Calculations on SiH3Cl* → SiH2Cl* + H* on Si-terminated C54-TiSi2(111) with preadsorbed N(CH3)2 at 3.7 nm⁻² (surface cell area 1.36 nm²) with rev-vdW-DF2 (remark: this method missed its lab check on clean surfaces' barriers; any barrier to entering the layer is left out; no saddle, as the path falls straight to the products) yield an E_max of the proposed path vs. gas-phase reactant of -0.20 eV.
With LAK on r2SCAN geometries, we obtain for a Ga atom (bonded to 4 O; 2.93 Å from the defect) (the lower in coupling of 2 such) at an O vacancy holding one H (charge -1; as H on metal; the missing O was bonded to 2 Ga and 1 Zn; nearest metals Ga at 1.4 Å, Ga at 2.1 Å, Zn at 2.6 Å, Ga at 2.9 Å and Ga at 3.1 Å) in amorphous In-Ga-Zn oxide (In:Ga:Zn = 1:2:1) (remark: such values missed their lab check; a learned potential made the glass; it may ionize in a larger cell; metals trap two of the electrons, and in HSE06 such forms are almost never as stable as charge +1) a C_Q (e²qQ/h) of ⁷¹Ga of 10.6 MHz.
With optB86b-vdW on r2SCAN geometries, we obtain for interstitial Rh in ZrSi2 (space group Cmcm) (remark: not checked against measurements) a heat of solution of Rh from bulk rhodium of -1.06 eV.
With RPBE at r2SCAN's lattice, we obtain for the H_i–Y_Al pair in aluminium nitride (charge -1, Cs symmetry, local vibrational mode: the 3rd highest of 3) a harmonic frequency ω of 1262 cm⁻¹.
With transition-state theory on PBEsol with r2SCAN+rVV10's prefactor, we obtain for an isolated Au adatom on Ir(111) under 3% biaxial compressive strain (remark: not checked against measurements; only a scale, as the barrier is under 3 kT) a hop frequency per pathway in the easiest direction at 400 °C of 8.5e+10 s⁻¹.
Calculations on the third transition state in the aqueous cleavage of the Ge-O bond of Ge(GeH3)(OH)2-OGeH3 (a cluster model of germanium's native oxide) by H2O2 (keeping its O-O bond) (3 further explicit waters, etchant at 1 mol/L, associative path; at this point: Ge-O breaks) with ωB97M-V/SMD//B3LYP-D4 yield a Wiberg bond index of the Ge–O bond to the leaving group of 0.11, an IAO charge on the central Ge atom of 1.32 e and an IAO-derived partial atomic charge on the O being displaced of -0.85 e.
With ωB97M-V/C-PCM//B3LYP-D4, we obtain for the cleavage of the Y–O bond by HCl in water for the YF2(H2O)-OY(OH)2(H2O) cluster model of Y2O3 (via initial addition of the incoming ligand to the metal, 1 M etchant as a preformed complex, 3 added explicit waters) (remark: this method missed its lab check; the change with temperature is unreliable; the metal has fewer neighbors than in many solids, so may react far more easily than its film; the metal may hold too few waters; ωB97M-V's barriers on metals are below measured ones; forms with a further bridge, which can be much lower, were left out) a log10 of the reaction rate per bond in 1/s from the Eyring equation at 80 °C with the preassociated etchant complex at 1 M of 4.3.
Calculations on La on Zr's site next to Ti on Zr's site in monoclinic ZrO2 (space group P21/c) (charge -2, spin 1/2, about C1 symmetry, nucleus: O with 1 Ti at 2.02 Å and 2 Zr at 2.02 to 2.14 Å, 2.02 Å from the atom with the most spin) with HSE06 hybrid DFT yield a ¹⁷O HFC principal value A_ii (lowest in magnitude) of -0.98 MHz, a ¹⁷O HFC principal value A_ii (second largest in magnitude) of 3.76 MHz, a ¹⁷O principal hyperfine coupling constant (largest in magnitude) of 4.46 MHz and a core-polarization contribution to the ¹⁷O isotropic hyperfine coupling constant of -0.29 MHz.